Calculated properties

BiNa2Rb (Pmmn); HSE06; atomic volume 38.7 Å^3/atom
Br2I2LiY (P2/m); PET-MAD-S 1.6+D3(BJ) (machine-learned potential); atomic volume 32.9 Å^3/atom
Co4CuHg3S8 (R-3m); r2SCAN; atomic volume 17.6 Å^3/atom
Nb5Ni9Ti (Cm); r²SCAN+rVV10; atomic volume 13.2 Å^3/atom
CGaTiZr2 (Cmcm); r²SCAN+D3(BJ)-ATM; atomic volume 16.5 Å^3/atom
B2Fe2OsZr (Cmmm); PBEsol; atomic volume 11.1 Å^3/atom
Ir4N3P5 (P1); r2SCAN; atomic volume 13.0 Å^3/atom
Zr5ScFe4Cu2 (I4/mmm); PBEsol; atomic volume 15.7 Å^3/atom
Ga5NiPdSr (Imm2); PBEsol; atomic volume 17.7 Å^3/atom
AgCa2PdZn (C2/c); PBEsol; atomic volume 21.8 Å^3/atom
F6KRh (R-3m); r2SCAN; atomic volume 14.6 Å^3/atom
MoTa3 (P21/m); r2SCAN; atomic volume 17.3 Å^3/atom